First-principles data

Calculations on the Au_2 cluster on a 1T-HfS2 monolayer (lowest-energy 3D or upright configuration) with r2SCAN+rVV10 yield a shortest Au-Au distance within the cluster of 2.48 Å, a shortest distance to a surface S atom of 2.32 Å, a net Bader charge on the cluster of -0.13 e, a net Hirshfeld spin moment on the cluster of 0.0 μB and an adhesion energy against the free cluster frozen in this shape (positive if bound) of 1.49 eV. Calculations on MoO2Cl2 adsorbed on a full inhibitor layer of trimethoxy(propyl)silane (bound by Si(nPr)(OMe)3 → SiC6H15O3* + ½ H2; 1.8 per nm²) on bare Pt(111) surface (1.67 nm² supercell) with transition-state theory on optB88-vdW//r2SCAN+rVV10 (remark: not checked against measurements; with estimated vibrations) yield a Arrhenius activation energy of molecular desorption (400 °C) of 0.48 eV, a log10 of the rate constant of molecular desorption in s⁻¹ (250 °C) of 11.8 and a log10 of the rate constant of molecular desorption in s⁻¹ (400 °C) of 12.9. Calculations on the reaction SiHF2* → SiF2* + H* on Si-terminated NbSi2(10-12) with harmonic transition-state theory on optB88-vdW//rev-vdW-DF2 (remark: the same calculation in rev-vdW-DF2 missed its lab check on barriers) yield a log10 of the forward rate constant in s⁻¹ (200 °C) of 10.6, a log10 of the forward rate constant in s⁻¹ (300 °C) of 11.1, a log10 of the forward rate constant in s⁻¹ (400 °C) of 11.4 and a log10 of the backward rate constant in s⁻¹ (300 °C, per site at unit coverages) of 8.6. Calculations on the Cu monovacancy on the mixed Al–Cu termination of C2/m CuAl(20-1) (ideal cut, cell with β = 125°) with RPBE + transition-state theory with r2SCAN vibrations (remark: the same calculation in r2SCAN missed its lab check on pure metals' adatoms; a lower path may exist; a lower form of the defect may exist; another, rearranged cut of this plane is lower; this ideal face wouldn't be stable in equilibrium) yield a log10 of the defect's own diffusion coefficient in cm²/s at 300 °C (across [0-10]) of -10.4, a log10 of the surface mass-transport diffusivity δD in cm³/s at 100 °C (across [0-10], stoichiometric crystal) of -26.6, a log10 of the surface mass-transport diffusivity δD in cm³/s at 300 °C (across [0-10], stoichiometric crystal) of -20.0 and a log10 of the surface mass-transport diffusivity δD in cm³/s at 400 °C (across [0-10], stoichiometric crystal) of -18.1.